Simulation summary

orthorhombic Ba2LaVO6 in Cmc2_1 / hybrid DFT (HSE06) / theoretical band gap: 4.3 eV